| Compound | Symmetry | Case | Method | Remark | Surface formation energy [J/m^2] |
|---|---|---|---|---|---|
| Zn2OS(110) | I-42d | 5.2 Å film | rMS-RPBEl | doubtful: it includes the strain energy of another functional's geometry | 0.5 |
| AgCu(11-20) | R-3m | 5.5 Å film | EAM (force field) | - | 1.1 |
| YAl(001) | Cmcm | 11.0 Å film | DFT-LDA | doubtful: it includes the strain energy of another functional's geometry | 1.3 |
| NaAlF4(110) | Cmcm | 3.5 Å film | r2SCAN meta-GGA | - | 0.6 |
| Ti2FePtSb2 | I-42d | (110) surface, 6.4 Å film | HISS | doubtful: it includes the strain energy of another functional's geometry | 1.8 |
| Ir3CoSi2(110) | Pmc21 | 10.4 Å film | DFT (PBEsol) | - | 2.6 |
| Rb2MnI6(111) | Fm-3m | 6.4 Å film | r²SCAN+rVV10 | - | 0.2 |
| HfTa4Ir5(110) | P4/mmm | 6.1 Å film | HSEsol | doubtful: it includes the strain energy of another functional's geometry | 3.1 |
| CaMgCu | P21/c | (110) surface, 8.3 Å film | DFT-LDA | doubtful: it includes the strain energy of another functional's geometry | 0.9 |
| Hf2NiC(110) | Cmcm | 6.5 Å film | r2SCAN meta-GGA | - | 2.7 |
| Nb2W8Mo(001) | C2/m | 6.8 Å film | r2SCAN meta-GGA | - | 3.8 |
| ZnSb2 | P21/c | (001) surface, 8.6 Å film | PET-OMat-S (machine-learned potential) | - | 0.3 |
| Na5InO4(010) | Pmmn | 15.2 Å film | DFT-LDA | doubtful: it includes the strain energy of another functional's geometry | 0.8 |
| La2SbTe3 | P4/nmm | (100) surface, 11.1 Å film | HSE06 hybrid DFT | doubtful: it includes the strain energy of another functional's geometry | 0.8 |
| CoPd2Ni(11-20) | R3m | 5.3 Å film | DFT-LDA | doubtful: it includes the strain energy of another functional's geometry | 2.5 |
| RbLaSe2(11-20) | R-3m | 17.6 Å film | optB88-vdW | doubtful: it includes the strain energy of another functional's geometry | 0.7 |
| La2PtSi2(010) | C2/m | 8.6 Å film | DFT (PBEsol) | - | 1.4 |
| CsAlH2(100) | Cmcm | 14.8 Å film | HSE06 hybrid DFT | - | 0.3 |
| Mg3Y3CuGe2 | P-62m | (10-10) surface, 18.6 Å film | r2SCAN meta-GGA | - | 1.3 |
| Hg2SSe(110) | I-42d | 8.5 Å film | PBEsol+D3(BJ) | doubtful: it includes the strain energy of another functional's geometry | 0.4 |
| VRuRhZn(110) | F-43m | 8.4 Å film | DFT (PBEsol) | - | 2.5 |
| Mg2Ag3In(11-20) | P-3m1 | 7.0 Å film | PET-MAD-S 1.6 (machine-learned potential) | - | 0.8 |
| CrAl2(001) | I41/amd | 5.8 Å film | HSE06 hybrid DFT | doubtful: it includes the strain energy of another functional's geometry | 1.3 |
| MnAg3Se4(100) | I-42m | 5.8 Å film | r2SCAN meta-GGA | - | 0.4 |
| Rb4Hg2O(010) | C2/m | 10.7 Å film | DFT (PBEsol) | - | 0.2 |
| Y3Te2Se(001) | I4/mmm | 9.1 Å film | DFT (PBEsol) | - | 0.3 |
| Ta2MoN3 | P-6m2 | (11-20) surface, 5.8 Å film | HSE06 hybrid DFT | doubtful: it includes the strain energy of another functional's geometry | 2.8 |
| NaNpCO5(100) | Pmn21 | 7.3 Å film | DFT (PBEsol) | - | 0.9 |
| Ni3Sn2Sb | Cmcm | (110) surface, 17.7 Å film | BEEF-vdW | doubtful: it includes the strain energy of another functional's geometry | 1.1 |
| PdAu2(11-20) | R-3m | 8.5 Å film | r2SCAN meta-GGA | - | 1.3 |
| Sc2TeSe(11-20) | P-6m2 | 3.9 Å film | r2SCAN meta-GGA | - | 0.5 |
| La6NSe3S2(010) | C2/m | 18.4 Å film | BEEF-vdW | doubtful: it includes the strain energy of another functional's geometry | 0.9 |